Computed values

Crystal; Symmetry; System; Method; Remark; Result
MeOH adsorbed on Si(111), with one H on each top Si atom; -; molecular adsorption, coverage 0.87 nm⁻²; r2SCAN+rVV10; not checked against measurements; adsorption energy E_ads (negative = exothermic) -0.19 eV
cubic Ru; No. 225; B interstitial at the (111) ISF; RPBE on rescaled r2SCAN geometries (VASP); not checked against measurements; "ΔE_seg, most favourable site in the fault, negative values favouring segregation 0.852 eV; segregation energy at the lowest-energy site near the fault (negative = bound) 0.071 eV"
low-density a-InGaZnO4 model with ρ = 4.75 g·cm⁻³; -; "Ga atom (bonded to 5 O; to 4 O without the defect; 3.26 Å from the defect) at an O vacancy (charge +2; the missing O was bonded to 2 In and 1 Zn; nearest metals In at 2.5 Å, Zn at 2.6 Å, In at 2.7 Å, Ga at 3.3 Å and Ga at 3.6 Å)"; r²SCAN; "not checked against measurements; a learned potential made the glass; the structure isn't a minimum in HSE06; includes a lasting rearrangement of the glass; without the cell's charged background, about 0.2 eV higher per unit of positive charge; with the core hole its sign may differ"; "Ga 1s BE shift (initial state only) vs. mean Ga BE of the defect-free film 0.20 eV; initial-state Ga 1s core-level shift (CLS) from the same atom's binding energy in the pristine structure -0.14 eV"
amorphous In-Zn oxide (In:Zn = 1:2); -; "Zn atom (bonded to 4 O; 3.58 Å from the defect) at interstitial H (charge -1; as H on metal; nearest metals Zn at 1.6 Å, In at 2.0 Å, Zn at 2.3 Å, Zn at 2.8 Å and In at 3.3 Å)"; r²SCAN; "not checked against measurements; a learned potential made the glass; usually not the lowest form at this charge; without the cell's charged background, about 0.2 eV higher per unit of positive charge; with the core hole its sign may differ"; "Zn 1s BE shift (initial state only) vs. mean Zn BE of the defect-free film -0.39 eV; initial-state Zn 1s core-level shift (CLS) from the same atom's binding energy in the pristine structure 0.02 eV"
hexagonal La2O3; No. 164; O interstitial next to an O interstitial, lowest-energy structure taken separately for each charge; r²SCAN; "the pair may not be bound; not checked against measurements"; "lowest principal value of the force dipole tensor at defect charge q = 0 (positive when it dilates the crystal) 12.6 eV; intermediate eigenvalue of the elastic dipole tensor in charge state 0 (positive for lattice expansion) 14.1 eV; largest principal value of the elastic dipole tensor in charge state 0 (positive for lattice expansion) 21.8 eV"
amorphous Ga-Zn-O with Ga:Zn = 2:1; -; "Ga atom (neighbours O at 1.83, 1.88, 2.03 and 2.03 Å; H at 1.72 Å; nearest metal Ga at 2.84 Å; 1.72 Å from the defect) at an O vacancy holding one H (charge 0; as H on metal; the missing O was bonded to 3 Ga; nearest metals Ga at 1.7 Å, Ga at 1.9 Å, Ga at 2.2 Å, Zn at 3.1 Å and Ga at 3.1 Å)"; HSE06 on r2SCAN geometries; "a learned potential made the glass; this form is never the stable one in HSE06"; "N_s↑ − N_s↓ in the atom's PAW sphere 0.023 electrons; spin-up minus spin-down p occupancy of the atom's PAW sphere 0.037 electrons; d component of the site-projected spin magnetisation (PAW sphere) 0.009 electrons"
P_In point defect close to the Al2O3/InP(001) interface, In-terminated on the InP side; -; 0.9 Å into the InP from interface 1, the upper cation-terminated (001) face of InP against Al2O3, at a site bonded to 3 O + 2 P, Fermi level at the VBM of InP, against black P and tetragonal In; HISS; "one site in one model; a charge may be bound only by the small cell; a hybrid's energy for a metal is a doubtful reference; not checked against measurements"; ΔH_f (q = -2) 6.06 eV
unimolecular decomposition of GeHCl2(g) to GeHCl(g) and Cl(g); -; -; ωB97M-V//ωB97X-D3(BJ); not checked against measurements; bond cleavage energy at 0 K 2.53 eV
monoclinic CoGe; No. 12; r²SCAN geometry, b < c < a setting; LAK + Boltzmann transport with a constant mean free path; "the same calculation in r2SCAN missed its lab check; so anisotropic that a polycrystal's value can lie far from the mean"; "apparent Hall density at T = 295 K based on the magnitude of the average R_H 14.5 ×10²² cm⁻³; μ_H(295 K) per nm of mean free path 0.355 cm2/V·s"
bond-breaking step that turns adsorbed CH3NC(CH3)NCH2 into adsorbed CH3NC(CH3)NCH plus hydrogen adatom on Al/Co-terminated CoAl(110); -; -; harmonic transition-state theory on r2SCAN+rVV10//rev-vdW-DF2; "the same calculation in rev-vdW-DF2 missed its lab check on barriers; the slab's lower magnetic state isn't used"; "log10 k_f(200 °C) in s⁻¹ 13.0; log10 k_f(300 °C) in s⁻¹ 13.1; log10 k_f(400 °C) in s⁻¹ 13.1; log10 of the reverse rate coefficient in s⁻¹ per surface site at 300 °C, for unit coverages of the reacting species 6.4; log10 of the probability of reaction per surface impingement from the gas at 300 °C 0.0"
4-layer stack of H-MoTe2 in AbA BcB AbA BaB stacking; -; atomic planes listed from the bottom, A/B/C for anions and a/b/c for cations; rev-vdW-DF2; not checked against measurements; "V_2 − V_1 (mean electrostatic potential at each layer's atoms, layers numbered from the bottom) -43.4 mV; V_3 − V_2 (mean electrostatic potential at each layer's atoms, layers numbered from the bottom) 52.6 mV; V_4 − V_3 (mean electrostatic potential at each layer's atoms, layers numbered from the bottom) -7.7 mV"
Ga2O3 in the amorphous phase; -; "O atom (bonded to 3 Ga; 3.98 Å from the defect) at an O vacancy holding one H (charge +1; as H on metal; the missing O was bonded to 3 Ga; nearest metals Ga at 1.7 Å, Ga at 2.0 Å, Ga at 2.0 Å, Ga at 2.9 Å and Ga at 3.1 Å)"; r²SCAN; "not checked against measurements; a learned potential made the glass; without the cell's charged background, about 0.2 eV higher per unit of positive charge; with the core hole its sign may differ"; "O 1s BE shift (initial state only) vs. mean O BE of the defect-free film 0.22 eV; initial-state O 1s core-level shift (CLS) from the same atom's binding energy in the pristine structure 0.06 eV"
amorphous phase of In-Ga-Zn-O with 2:1:1 cation stoichiometry; -; "Zn atom (bonded to 3 O; to 4 O without the defect; 2.94 Å from the defect) at interstitial H (charge -1; as a hydroxyl; nearest metals Ga at 2.4 Å, In at 2.7 Å, In at 2.9 Å, Zn at 2.9 Å and In at 3.1 Å)"; HSE06 on r2SCAN geometries; "such values missed their lab check; a learned potential made the glass; the structure isn't a minimum in HSE06; it may ionize in a larger cell; metals trap two of the electrons, and in HSE06 such forms are almost never as stable as charge +1; includes a lasting rearrangement of the glass; the sign means little, as η is near 1"; ⁶⁷Zn quadrupole coupling constant (C_Q) 14.6 MHz
amorphous phase of In-Ga-Zn-O with 1:3:2 cation stoichiometry; -; "O atom (bonded to 1 In and 3 Zn; 3.20 Å from the defect) at an O vacancy holding one H (charge -1; as H on metal; the missing O was bonded to 1 Ga and 3 Zn; nearest metals Ga at 1.6 Å, Zn at 1.6 Å, Ga at 2.0 Å, Ga at 3.2 Å and Ga at 3.3 Å)"; r²SCAN; "not checked against measurements; a learned potential made the glass; it may ionize in a larger cell; metals trap two of the electrons, and in HSE06 such forms are almost never as stable as charge +1; without the cell's charged background, about 0.2 eV higher per unit of positive charge; with the core hole its sign may differ"; "O 1s BE shift (initial state only) vs. mean O BE of the defect-free film -0.52 eV; initial-state O 1s core-level shift (CLS) from the same atom's binding energy in the pristine structure 0.20 eV"
gas-phase ligand exchange Cu(acac)2 + AlCl3 → Cu(acac)Cl + Al(acac)Cl2; -; acac: acetylacetonate; ωB97M-V on a saddle from the learned potential OrbMol-v2; "not checked against measurements; DFT didn't confirm this saddle"; doublet transition-state energy without ZPE, relative to the free reactants -123.1 kJ/mol
α-quartz SiO2; P3221; Y on Si's site, charge +1, spin 1, about C1 symmetry, nucleus: O with 2 Si at 1.61 Å, 2.6 Å from the atom with the most spin; HSE06; a lower, rearranged state exists; site-projected net spin of p character (PAW sphere) 0.018 electrons
gas-phase dissociation SiH3(dmp)⁺ (rearranged) → SiH2(dmp) + H⁺; -; dmp: 3-dimethylaminopropyl; ωB97M-V//ωB97X-D3(BJ); not checked against measurements; dissociation energy (T = 0 K) 9.62 eV
hexagonal AlN; No. 186; 1/3[-12-10](10-10) slip, 1.78 Å between the planes across the cut, both in-plane directions shortened by 2%; r²SCAN; not checked against measurements; "unstable stacking-fault energy, relaxed only along the normal 2466 mJ/m²; position of the unstable stacking fault as a fraction of the slip vector (normal relaxation only) 0.5; maximum restoring stress, relaxation along the plane normal only 25.82 GPa"
4H-SiC (P63mc) with Al on 1.56% of the C sites (7.6×10²⁰ cm⁻³); -; periodic array of neutral dopants, site beside 4 Si (hexagonal), at the undoped r2SCAN lattice, site symmetry 3m, no spin-orbit coupling; TASK on r2SCAN geometries; "not checked against measurements; another form is close in energy, and other methods may prefer it"; "shift of the valence band maximum on doping, referenced to the host atomic cores -0.122 eV; VBM spectral weight 82 %; atom-projected weight of Al at the valence band edge E_V 0.5 %; minority-minus-majority spin splitting of the valence band maximum (VBM) 0.017 eV; ΔE_C on doping (host-core aligned) -0.014 eV; CBM spectral weight 96 %"
bare m-ZrO2(-111) surface; -; "surface Zr atom (bonded to 6 O, and to N of the adsorbate; 0.8 Å below the adsorbate-free surface's top heavy atom) beside intact adsorbed SiMe2(NMe2)2, adsorption density 0.75 nm⁻²"; PBEsol ΔSCF on r2SCAN+rVV10 geometries; "its lab check passed, but had no case like this; less sure for a transition metal in a compound"; Zr 3d5/2 chemical shift referenced to the substrate's own Zr 3d5/2 line -0.15 eV
W(110) with 0.9 Cl per nm² on its terrace; -; etch step *WO2 + *Cl → WO2Cl(g) (the W is an adatom, and takes Cl from the terrace), 1.13 nm² cell; r2SCAN+rVV10; -; zero-point vibrational energy correction to the activation barrier -0.02 eV
a-HfO2 (6.7 OH/nm²); -; "reaction [C5H13O2Si]* + Hf(MeCp)2Me(OMe) → Me* + [C5H13O2Si]Hf(MeCp)2(OMe)* (Hf(MeCp)2Me(OMe) = methoxo(methyl)bis(methylcyclopentadienyl)hafnium) at a full inhibitor layer of trimethoxy(propyl)silane (bound by Si(nPr)(OMe)3 + H* → SiC5H13O2* + CH4O; 2.5 per nm²), at a gas pressure of 10 Pa, in a 1.19 nm² simulation cell"; transition-state theory on HSE06-D3(BJ)//r2SCAN+rVV10; "not checked against measurements; from a constrained structure, not a true saddle; one patch of a glass that a learned potential made; with estimated vibrations"; "Arrhenius E_a of the reaction from the adsorbed state at 250 °C 3.43 eV; log10 of the rate constant from the adsorbed state in s⁻¹ at 250 °C -22.2; log10 of the reactive sticking coefficient at 250 °C -33.9"
NH2/NH-terminated β-Si3N4(0001) (6.0 NH2 nm⁻², 6.0 NH nm⁻²); -; "band of the C-H stretch of CH3 bonded to N (the highest in wavenumber of 3 such; one mode per cell) at the reacting site after the step N-H* + SiMe2(NMe2)2 → N-SiMe(NMe2)2* + CH4, cell covering 1.5 square nanometres"; r2SCAN+rVV10; "not checked against measurements; the product may have lower forms"; infrared intensity I_⊥ (per cell, field perpendicular to the surface plane) 5.2 km/mol
Gd-doped tetragonal (P42/nmc) Hf0.5Zr0.5O2 with Gd on 12.5% of cation sites and compensating vacancies on 3.12% of O sites; -; zero external stress, random alloy modelled by one Hf14Zr14Gd4O62 SQS; r²SCAN; "not checked against measurements; the tetragonal cell is distorted, and is tetragonal only on average; nearer to cubic than to tetragonal"; "shortest pseudocubic lattice parameter 5.136 Å; intermediate pseudocubic lattice parameter 5.150 Å; longest edge of the pseudocubic cell 5.155 Å"